Gd2Pd6In (P-3m1), +0.75% uniaxial strain along [0001] / HSE06 hybrid DFT / calculated band gap: 0.00 eV
hexagonal Ga2NiHf6 (P-62m) / SOGGA / formation energy: -0.43 eV/atom
Li4UO5 (I4/m) / HSE06 hybrid DFT / calculated band gap: 4.14 eV
orthorhombic GaMg2 (Pnma) / r2SCAN+rVV10 (remark: doubtful: it includes the strain energy of another functional's geometry) / formation energy: -0.14 eV/atom; vs experiment: GaMg2 (P-62c): formation enthalpy = -35.1 kJ/mol (referred to solid Mg and solid Ga)
orthorhombic Sn3Ag3Y3SrBa2 (Imm2) / SevenNet-0 (machine-learned potential) (remark: without LO-TO splitting) / highest zone-center phonon frequency: 120 cm-1
thiourea (CH4N2S) phase VI, pressure: 6 GPa / PET-OMat-S+D3(BJ) (machine-learned potential) / volume: 8.2 Å³/atom
tetragonal Al2Fe5Cr (I4/mmm), +2.4% uniaxial strain parallel to [001] / MS1 / net magnetic moment: 0.55 μB/atom
orthorhombic Ni3RuCu3Mo (Aem2) / SevenNet-0 (machine-learned potential) / formation energy: 0.09 eV/atom
Gd2CuO4 (I4/mmm), at 2 GPa / DFT (PBEsol) / lattice constant a: 3.845 Å / lattice constant c: 11.71 Å / density: 8.479 g/cm³ / mean distance to the nearest neighbour: 2.111 Å / shortest distance from O to its first shell of neighbours: 1.923 Å / longest distance from O to its first shell of neighbours: 2.253 Å; vs experiment: Gd2CuO4 (tetragonal, I4/mmm) at ambient pressure: a = 3.89, c = 11.85 Å
MnCrAl6 (P4/mmm) / optB88-vdW+SOC / calculated band gap: 0.00 eV
monoclinic Ti2PtCoSi4 (Pm) / DFT (PBEsol) / density of states within about 0.2 eV of the Fermi level: 0.551 states/eV per atom
BaPdCuGa (R3m) / SevenNet-0 (machine-learned potential) / formation energy: -0.49 eV/atom
monoclinic Al8Au2PdZnY4 (Cm), -3% uniaxial strain parallel to [001] / PET-OMat-S (machine-learned potential) / energy relative to the unstrained cell: 7.842 meV/atom / uniaxial stress, positive in tension: -4.323 GPa
Ca2Ni3CuSnSi (P3m1), on the lattice of Ca2Ni3CuSiGe / r2SCAN meta-GGA / mean distance to the nearest neighbour: 2.488 Å / mean distance from the Sn site to its 6 nearest neighbours: 2.386 Å
trigonal Mo3TiS6Te2 (P3m1) / r2SCAN+D3(BJ) / lattice constant a: 3.297 Å / lattice constant c: 25.18 Å / density: 5.487 g/cm³ / mean distance to the nearest neighbour: 2.466 Å / shortest distance from Te to its first shell of neighbours: 2.702 Å / longest distance from Te to its first shell of neighbours: 2.707 Å
rhombohedral NbHf4C3N2 (R-3m) / DFT (PBEsol) / volume: 11.6 Å³/atom
GeSbTe3 (P21/m) / r2SCAN meta-GGA (remark: doubtful) / density of states within about 0.2 eV of the Fermi level: 0.536 states/eV per atom
rhombohedral perovskite CuLaO3, +2% uniaxial strain parallel to [11-20] / PBEsol+DMFT / calculated band gap: 0.00 eV
hexagonal Ni5Zn (P6/mmm) / PET-OMat-S (machine-learned potential) (remark: without LO-TO splitting) / highest zone-center phonon frequency: 412 cm-1
trigonal Ni2CoHf3Si3 (P3m1), +1.5% uniaxial strain parallel to [0001] / r2SCAN meta-GGA / density of states within about 0.2 eV of the Fermi level: 0.566 states/eV per atom / energy relative to the unstrained cell: 1.734 meV/atom / uniaxial stress, positive in tension: 2.219 GPa
rhombohedral NbBiSn2O6 (R3), +1.5% uniaxial strain parallel to [11-20] / evGW@r2SCAN / calculated band gap: 3.54 eV
tetragonal Ni4ZrMg2Ge (P4/mmm) / MACE-MPA-0 (machine-learned potential) / shear modulus (Hill average): 37.82 GPa / Young's modulus (Hill average): 101.8 GPa / elastic constant C11: 179.5 GPa / elastic constant C12: 53.73 GPa / elastic constant C13: 97.09 GPa / elastic constant C33: 130.8 GPa
trigonal AlMoCo7Ta3 (P3m1) / PET-OMat-S (machine-learned potential) / lowest optical phonon at the zone centre (negative if imaginary): 57.75 cm⁻¹
cubic iron monosilicide (FeSi) (Pm-3m), +1% equibiaxial strain in (111) / DFT (PBEsol) (remark: doubtful: the k-mesh, or the interpolation on it, may be too coarse) / density of states within about 0.2 eV of the Fermi level: 0.339 states/eV per atom / mean Fermi velocity: 1.600 10⁵ m/s